Calculated properties

When GdCuOTe in P4/nmm is calculated with r2SCAN, the number of 2p electrons per oxygen atom in filled states is 4.8, the oxygen 2p band centre (filled states only, valence band top at zero) is -4.55 eV, the number of 5s electrons per tellurium atom in filled states is 1.7, the tellurium 5s band centre (filled states only, valence band top at zero) is -11.91 eV, the number of 5p electrons per tellurium atom in filled states is 4.8 and the tellurium 5p band centre (filled states only, valence band top at zero) is -3.42 eV.
We ran r2SCAN on Y2ZrGa9 in P4/mmm, #123 and found that its number of 4p electrons per gallium atom in filled states is 1.9 and its EF-referenced center of mass of the occupied Ga 4p partial DOS is -3.53 eV.
When KScNpCl6 in C2/c is calculated with r²SCAN+U, the number of 3p electrons per potassium atom in filled states is 5.9, the potassium 3p band centre (filled states only, valence band top at zero) is -15.36 eV, the number of 3d electrons per scandium atom in filled states is 1.5, the scandium 3d band centre (filled states only, valence band top at zero) is -3.43 eV, the number of 6d electrons per neptunium atom in filled states is 1.3 and the neptunium 6d band centre (filled states only, valence band top at zero) is -5.69 eV.
We ran r2SCAN on YNi4Ag in F-43m, #216 and found that its number of 4d electrons per yttrium atom in filled states is 2.5, its EF-referenced center of mass of the occupied Y 4d partial DOS is -2.58 eV, its number of 3d electrons per nickel atom in filled states is 8.9, its EF-referenced center of mass of the occupied Ni 3d partial DOS is -1.70 eV, its number of 4d electrons per silver atom in filled states is 9.8 and its EF-referenced center of mass of the occupied Ag 4d partial DOS is -4.96 eV.